Simulation summary

According to r2SCAN meta-GGA, Ga$_2$Al$_4$N$_3$Sb$_3$ [P3m1] (external pressure of 2 GPa) has a calculated bandgap of 0.0 eV. At the HSE06@PBE level, InAlS$_3$ [R32] shows a calculated bandgap of 2.5 eV.